Calculated properties

PET-MAD-S 1.6 (machine-learned potential) run on Pb8Se3Te5 (Pmm2), neutral missing Se atom (site 3 of 3), vs. pure elements, 32 atoms/cell finished: E_form = 2.81 eV
HISS+SOC run on cesium thallium chloride (Cs2TlCl5) (I4mm) finished: computed minimum direct band gap = 4.160 eV
r2SCAN+rVV10 run on CaCo2Si2N (I4/mmm), (100) surface, 5.5 Å film finished: surface energy per unit area = 2.23 J m⁻²
DFT-r2SCAN run on MgCu2GeSe4 (I-42m), neutral missing Cu atom, simulation box of 32 atoms finished: mean radial shift ⟨Δr⟩ of the defect's first neighbours (negative if inward) = -0.097 Å, maximum displacement of a host atom from its unrelaxed position = 0.127 Å
DFT (LDA) run on WSTe (F-43m), Br substituting for S, 1 in every 16 substituted (remark: doubtful: the cells may differ in a second way, such as a distortion that only some of them made, so their differences needn't come from the stated change) finished: density of states within about 0.4 eV of the Fermi energy = 0.644 states/eV per atom
DFT-HSE06 run on Y2S2Se (Immm), (100) surface, film thickness 12.0 Å finished: ionisation energy = 5.26 eV
DFT-r2SCAN run on Fe2Ru4InGa intermetallic (P4/mmm) finished: density of states within about 0.4 eV of the Fermi energy = 0.793 states/eV per atom, spin polarisation near the Fermi level = 48.50 %, max. atomic spin moment ms = 3.191 μB
BLYP run on zirconium oxide (Zr5O8) (R-3m) (remark: doubtful: it includes the strain energy of another functional's geometry) finished: E_f = -3.12 eV atom⁻¹
DFT-r2SCAN run on Fe2Ni intermetallic (Pnma), (001) surface, film thickness 11.3 Å finished: density of states within about 0.2 eV of the Fermi energy = 0.792 states/eV per atom, spin polarisation near the Fermi level = -65.31 %, max. atomic spin moment ms = 3.143 μB
r2SCAN+D3(BJ) run on Sc2Sb2Se3Te3 (Cm), ultrathin sheet, 1-layer finished: average nearest-neighbor distance = 2.818 Å, thickness between the outermost atoms = 6.982 Å, cell length a = 4.069 Å, lattice parameter b = 7.041 Å
DFT-PBEsol run on BeCd3Te4 (I-42m), (100) surface, 15.7 Å film finished: electron affinity (EA) = 4.73 eV
TM run on niobium boride (Nb3B4) (C2/m) finished: density of states within about 0.4 eV of the Fermi energy = 0.302 states/eV per atom
MS0 run on X2-Y2SiO5, Pb substituting for Y (6-fold site), 1 in every 8 substituted (remark: doubtful: it includes the strain energy of another functional's geometry) finished: ΔE_sub = 8.17 eV
DFT-r2SCAN run on Ba2Se3S (P1), neutral Ba vacancy (site 2 of 2), 36-atom cell finished: mean radial shift ⟨Δr⟩ of the defect's first neighbours (negative if inward) = -0.002 Å, maximum displacement of a host atom from its unrelaxed position = 0.184 Å
PET-OMat-S (machine-learned potential) run on Sb4CuNiC2S4 (Cm) finished: ΘD (elastic) = 232.4 K
DFT-PBEsol run on MoTlOCl4, P substituting for O in a sheet, 1 in every 4 substituted finished: net spin magnetic moment per cell = 3 μB, max. atomic spin moment ms = 0.439 μB